Simulation summary

DFT (LDA) predicts that BeK2O2 (I4/mmm, no. 139) has an average electron effective mass of 0.48 m_e.